| crystal | space group | system | theory | remark | result |
|---|---|---|---|---|---|
| Al interstitial in a-La2Si2O7 | - | total charge +1, E_F halfway between the band edges, sample mean over cells with the metal at each cell's lowest-energy site | PBEsol on r2SCAN geometries | not checked against measurements; a learned potential made the glass | insertion energy relative to bulk Al -0.67 eV; solution energy referenced to the isolated Al atom -4.47 eV |
| gaseous Sn(tBu)(NMe2) | - | name: (tert-butyl)(dimethylamido)tin | r2SCAN-D4//ωB97X-D3(BJ) | not checked against measurements | vertical ionization potential 7.18 eV; adiabatic IP 6.74 eV; EA_v 0.46 eV; adiabatic electron affinity 0.76 eV; negative-ion vertical detachment energy 1.28 eV |
| gaseous CuCp(PF3) | - | name: (cyclopentadienyl)(trifluorophosphine)copper | ωB97M-V without VV10//ωB97X-D3(BJ) | - | dipole moment 0.61 D |
| SiHBr adsorbed on Mo/Si-terminated tetragonal MoSi2(110) | - | - | rev-vdW-DF2 | some starts fell apart, so it may be short-lived | minimum Si(ads)-Si(surf) bond distance 2.27 angstrom; shortest adsorbate-to-substrate Si–Mo bond distance 2.61 angstrom; shortest adsorbate-to-substrate H–Mo bond distance 1.84 angstrom; d(Si–H) in the adsorbate 1.79 angstrom; d(Si–Br) in the adsorbate 2.24 angstrom |
| vitreous HfSiO4 | - | reaction Si-O + H2O → Si-OH + H-O of one molecule with one Si-O bond, at one 1.61 Å bond picked as typical, with the attacked Si bonded to 4 O, and the leaving O to 1 Si and 2 Hf at angles of 96° and 159° to the bond, with the molecule beside it, before it reacts | r2SCAN+rVV10 | a learned potential made the glass; other bonds change too | Si(attacked)–O(leaving) distance 1.61 angstrom; d(Si–O) between the attacked atom and the O from the molecule 2.88 angstrom; distance d(O–H) between the molecule's O and the H being transferred 0.98 angstrom; d(O_leaving–H_transferred) 3.05 angstrom |
| clean TiN (100) facet | - | reaction Hf(NMe2)4 → C8H23HfN4* + H* (by C-H scission, on the surface's metal atoms; Hf(NMe2)4 = tetrakis(dimethylamido)hafnium) at a full inhibitor layer of acetic acid (bound by AcOH → C2H3O2* + ½ H2; 5.6 per nm²), in-plane cell area 1.78 nm² | rev-vdW-DF2//r2SCAN+rVV10 | not checked against measurements; from a constrained structure, not a true saddle | E_TS relative to the separated reactants 2.80 eV; shift of the transition-state energy by the inhibitor, inhibited less uninhibited surface, each at its best site 4.31 eV |
| the gas-phase dissociative electron attachment e⁻ + AsHBr → AsBr⁻ + H | - | - | ωB97M-V//ωB97X-D3(BJ) | not checked against measurements | thermochemical onset at 0 K 1.35 eV |
| a-InGaZnO (In:Ga:Zn = 1:3:6) | - | In atom (with a share of the trapped electrons; neighbours O at 2.07, 2.14 and 2.23 Å; nearest metal Zn at 2.59 Å; 2.91 Å from the defect) at interstitial H (charge -1; as a hydroxyl; nearest metals Zn at 2.4 Å, Zn at 2.7 Å, In at 2.7 Å, In at 2.7 Å and In at 2.8 Å) | HSE06 ΔSCF on r2SCAN geometries | not checked against measurements; a learned potential made the glass; metals trap two of the electrons, and in HSE06 such forms are almost never as stable as charge +1; includes a lasting rearrangement of the glass; without the cell's charged background, about 0.2 eV higher per unit of positive charge | E_B(In 3d) − ⟨E_B(In 3d, defect-free film)⟩ -0.06 eV |
| bare ruthenium(0001) | - | reaction Ru(EtCp)(NC4H4) → Ru(EtCp)* + NC4H4* (Ru(EtCp)(NC4H4) = (ethylcyclopentadienyl)(pyrrolyl)ruthenium) at a full inhibitor layer of aniline (bound by aniline → C6H6N* + ½ H2; 1.9 per nm²), less one molecule per cell,, in-plane cell area 1.57 nm² | r2SCAN+rVV10 | - | Ru–N distance between the reacting atoms in the transition state 2.82 angstrom; TS Ru–C distance (reacting, shortest of 5) 2.35 angstrom; longest of the 5 reacting Ru–C distances at the transition state 5.11 angstrom; transition-state Ru–Ru separation at the reaction centre 2.50 angstrom |
| a-InGaZnO (In:Ga:Zn = 1:4:1) | - | O atom (bonded to 1 In, 1 Ga and 2 Zn; 3.36 Å from the defect) at an O vacancy holding one H (charge -1; as H on metal; the missing O was bonded to 3 Ga; nearest metals Ga at 1.5 Å, Ga at 1.6 Å, Ga at 2.1 Å, Ga at 2.7 Å and Ga at 3.4 Å) | r²SCAN | such values missed their lab check; a learned potential made the glass; metals trap two of the electrons, and in HSE06 such forms are almost never as stable as charge +1 | electric quadrupole coupling constant C_Q of the O-17 nucleus -1.98 MHz; asymmetry η_Q of the quadrupole coupling tensor 0.73 |
| antiferrodistortive strontium titanate | - | Cu_Ti center, charge -1, spin 1, about C1 symmetry, nucleus: O with 1 Ti at 1.93 Å, 1 Cu at 1.97 Å and 4 Sr at 2.68 to 2.75 Å, 1.97 Å from the atom with the most spin, mean of 3 alike | PBEsol on HSE06 geometries | some of the distortion may be the host's own | isotropic ¹⁷O hyperfine constant A_iso -24.9 MHz; axial component of the ¹⁷O hyperfine tensor, (A∥ − A_iso)/2 -12.9 MHz; oxygen-17 quadrupole coupling constant (QCC) -4.34 MHz; atomic spin population (Voronoi partitioning) 0.158 electrons |
| S at the asymmetric 82° grain boundary (-1 3 -2)/(-1 0 1) in C54 TiSi2 | - | lowest arrangement found, 4.97 solute atoms per nm², with a the shortest axis and c the longest | PBEsol + Landauer transport | the same calculation in r2SCAN missed its lab check on pure metals' clean boundaries; the solute changed the boundary's structure; a lower structure may exist | RA_doped − RA_clean 0.52 fΩ m²; AR 2.53 fΩ m²; electron reflection coefficient R (mean), (-1 3 -2) side incidence 61.3 %; electron reflection coefficient R (mean), (-1 0 1) side incidence 62.2 %; ballistic Landauer conductance per unit area 0.2436 ×10¹⁵ S/m² |
| bare Pt(111) | - | reaction RuCpEt(CO)2 → C9H9O2Ru* + H* (by C-H scission; RuCpEt(CO)2 = dicarbonyl(cyclopentadienyl)(ethyl)ruthenium), 1.07 nm² cell, gas at 10 Pa | transition-state theory on rev-vdW-DF2//r2SCAN+rVV10 | this method missed its lab check on sticking probabilities; its electronic state is in doubt; with estimated vibrations | Arrhenius activation energy at 250 °C, relative to the adsorbed state 0.50 eV; log10 of the rate constant from the adsorbed state in s⁻¹ at 250 °C 7.6; log10(k_rev/s⁻¹) at 250 °C 8.0; lg of the reactive collision probability at the surface at 250 °C 0.0 |
| beta-silicon nitride | P63/m | H_i-Si_N, ground-state configuration in each charge state | r²SCAN | the pair may not be bound; not checked against measurements | relaxation volume in charge state -2 with the Fermi level at the valence band maximum 12.7 Å³; relaxation volume in charge state -2 with the Fermi level at the conduction band minimum 8.1 Å³; formation energy shift per percent of tensile biaxial (001) strain, q = -2, at E_F = E_V -203 meV/%; strain sensitivity of the defect formation energy under [100] uniaxial tensile stress, signed minimum over orientations (q = -2, Fermi level at VBM) -222 meV/%; strain coefficient of the formation energy (tension positive) for uniaxial loading along [100] with free lateral relaxation, most positive over orientations, charge -2, Fermi level at E_V 150 meV/% |
| bare Mo(110) | - | reaction [C4H7O]* + Mo(PhEt)2 → [C4H7O]Mo(PhEt)* + PhEt (Mo(PhEt)2 = bis(ethylbenzene)molybdenum) at a full inhibitor layer of butanal (bound by butanal → C4H7O* + ½ H2; 5.9 per nm²), 1.54 nm² cell | r2SCAN+rVV10 | not checked against measurements; a higher saddle may lie on the way; from a constrained structure, not a true saddle; the true top may be higher | E_TS relative to the separated reactants 2.89 eV; ΔE‡ (from the adsorbed state) 3.56 eV |
| SiMe3(NMe2) adsorbed on amorphous HfO2 with 6.7 OH per nm² | - | coverage 0.84 per nm², intact | rev-vdW-DF2//r2SCAN+rVV10 | not checked against measurements; one small patch, and a learned potential made the glass | E_slab+ads − E_slab − E_ads,free -0.92 eV |
| Ni at the coincidence interface of Rh(111) with O-terminated α-quartz SiO2(0001) | - | substituting on the most compressed Rh site, one solute atom per 0.81 nm², matched at 13:4 surface cells, rotated by 13.9°, SiO2 strained by -1.5% and -1.5% | r²SCAN | not checked against measurements; an idealized interface, with no sites tried inside the SiO2 | E_seg relative to a substitutional site in bulk Rh (negative if bound) -0.50 eV |
| AlN(0001), with NH2 on three in four of the top Al atoms and NH3 on the rest | - | reaction N-H* + Ru(C6H6)(chd) → N-Ru(C6H6)(chd·H)* (Ru(C6H6)(chd) = (benzene)(1,3-cyclohexadiene)ruthenium), 1.00 nm² cell, gas at 10 Pa | transition-state theory on r2SCAN+rVV10 | this method missed its lab check on sticking probabilities; a lower path may exist; includes a surface proton's move; the polar slab has an unscreened field; the product can fall back, so it assumes a further step that takes 1 s | log10 of the site-normalised net rate (s⁻¹) at 150 °C, parallel reactions not considered -24.2; log10 of the site-normalised net rate (s⁻¹) at 250 °C, parallel reactions not considered -22.4; log10 of the site-normalised net rate (s⁻¹) at 350 °C, parallel reactions not considered -21.3; log10 of the site-normalised net rate (s⁻¹) at 450 °C, parallel reactions not considered -20.4 |
| gas-phase reaction Pt(CO)3(SMe2) → Pt(CO)2(SMe2) + CO | - | - | CCSD(T)//PBE0-D3(BJ) | not checked against measurements | BDE at 298 K 49.3 kJ mol⁻¹ |
| gas-phase ion-pair formation e⁻ + ZnEtF → ZnF⁻ + C2H5⁺ + e⁻ | - | - | B2GP-PLYP-D3(BJ)//ωB97X-D3(BJ) | not checked against measurements | thermochemical onset at 0 K 9.13 eV |
| the aqueous cleavage of the Ge-H bond of Ge(OH)3-H by water | - | 3 further explicit waters, in pure water, an alternative to the lowest path found, direct path with no adduct | LC-ωPBE-D3(BJ)/SMD//B3LYP-D4 | this method missed its lab check; ωB97M-V's barriers for Ge and SiGe are far above those from measured etch rates | Gibbs free energy barrier at 25 °C (largest rise from the reactants or any preceding minimum) 148.9 kJ mol⁻¹ |
| adlayer of dmap on Al/Ni-terminated NiAl(110) | - | 0.94 nm² cell, dmap: 1-dimethylamino-2-propoxide | RPBE//rev-vdW-DF2 | not checked against measurements | ΔE_f per adsorbate at θ = 1.1 nm⁻² (ref. CH4(g), H2O(g), NH3(g), H2(g)) 5.55 eV; ΔE_f per adsorbate at θ = 2.1 nm⁻² (ref. CH4(g), H2O(g), NH3(g), H2(g)) 6.02 eV; ΔE_f per adsorbate at θ = 3.2 nm⁻² (ref. CH4(g), H2O(g), NH3(g), H2(g)) 5.99 eV; ΔE_f per adsorbate at θ = 4.3 nm⁻² (ref. CH4(g), H2O(g), NH3(g), H2(g)) 6.21 eV |
| the reactant complex of the gas-phase reaction Hf(N(CH3)2)3Cp + HOSiH2OSiH2OH → Hf(OSiH2OSiH2OH)(N(CH3)2)3 + CpH | - | singlet; second reactant: a molecular model of a pair of neighbouring silanols; surface modeled: silica | ωB97X-D3(BJ) | - | H–C distance (bond formed in the reaction) 3.15 angstrom; bond order (Mayer) of the H–C bond formed on going from reactants to products 0.00 |
| bare TiN(100) substrate compared with an amorphous Si3N4 substrate exposing 4.3 NH2 and 4.3 NH sites per nm² | - | initial uptake of RuO4 after the inhibitor butanethiol (100 Pa; a layer with a one-molecule gap in each cell wherever it stays), precursor partial pressure 10 Pa | transition-state theory on rev-vdW-DF2//r2SCAN+rVV10 (no better than guessing on published processes) | this method missed its lab check on sticking probabilities; first steps on ideal surfaces, not a film's selectivity; one patch of a glass that a learned potential made; the slab has a lower form; this approach missed its lab check on selectivity; uptake on TiN(100) is rough | log₁₀ of the uptake-rate ratio of TiN(100) to Si3N4 at 150 °C 6.1; log₁₀ of the uptake-rate ratio of TiN(100) to Si3N4 at 250 °C 5.5 |
| Mo-Al compound Mo3Al | Pm-3n | randomly distributed substitutional Mo on Al sites, 48% of Al sites, equivalent to 12.0 per 100 total lattice sites | PBEsol | - | mass per unit volume 9.55 g/cc; (V − V_perfect)/V_perfect at equal number of lattice sites (uncertainty ≥ 0.5 pp) 2.3 % |
| monoclinic (P21/c) HfO2 with Mg on 3.12% of the cation sites and compensating vacancies on 1.56% of the O sites | - | clamped to the polar phase's (111) plane at 0% biaxial strain, in its own lowest orientation, one quasi-random Hf31MgO63 cell | r2SCAN+rVV10 | not checked against measurements; the monoclinic phase is strongly distorted | energy referenced to the polar Pca21 film 44.1 meV per formula unit |
| gas-phase reaction YCp2Ph → YCp2 + Ph | - | - | a collision-limit estimate on ωB97M-V//PBE0-D3(BJ) | not checked against measurements | log10 of an upper bound on the high-pressure rate constant in s⁻¹ at 200 °C -19.9; log10 of an upper bound on the high-pressure rate constant in s⁻¹ at 300 °C -13.1; log10 of an upper bound on the high-pressure rate constant in s⁻¹ at 400 °C -8.3 |
| an isolated pair of neutral Sb atoms | - | lowest electronic state found | scalar-relativistic r2SCAN | - | HOMO level at 0.35 Å separation -6.50 eV; HOMO level at 0.4 Å separation -6.52 eV; HOMO level at 0.45 Å separation -5.83 eV; HOMO level at 0.5 Å separation -5.79 eV; HOMO level at 0.6 Å separation -4.75 eV; HOMO level at 0.7 Å separation -3.42 eV |
| α-cristobalite SiO2(101) with 4.9 single silanols per nm² | - | band of the Si-O stretch of OH bonded to Si (mixed with the motion of the slab's own bonds; one mode per cell) at the reacting site after the step O-H* + RuCp2 → O-Ru(C5H5)* + CpH, 1.6 nm² cell | PBEsol | not checked against measurements; the product may have lower forms | integrated IR absorption intensity per cell, polarised along the surface normal 37 km/mol |
| 4H-silicon carbide | - | C_i center, 4H polytype, charge +2, Cs symmetry, local vibrational mode: the 2nd highest of 2, an asymmetric Si-C-Si stretch, in a phonon gap | r²SCAN | its lab check passed, but had no case like this | harmonic isotope shift ν(¹³C) − ν(¹²C) for substitution of the defect C atom -12.7 cm⁻¹ |
| amorphous-phase Ga2O3 | - | Ga atom (with a share of the trapped electrons; neighbours O at 1.86, 1.94, 1.94 and 2.12 Å; nearest metal Ga at 2.54 Å; 1.7 Å from the defect) at an O vacancy (charge 0; the missing O was bonded to 3 Ga; nearest metals Ga at 1.5 Å, Ga at 1.7 Å, Ga at 2.0 Å, Ga at 2.8 Å and Ga at 3.1 Å) | HSE06 ΔSCF on r2SCAN geometries | not checked against measurements; a learned potential made the glass | E_B(Ga 2p) − ⟨E_B(Ga 2p, defect-free film)⟩ -0.15 eV |
| pseudomorphic In0.5Ga0.5P on GaAs(001) | - | interface ID: 1 | r²SCAN | the alloy is an ordered stand-in; the same calculation in HSE06 missed its lab check | valence band offset (VBM of GaAs less that of In0.5Ga0.5P) 0.31 eV |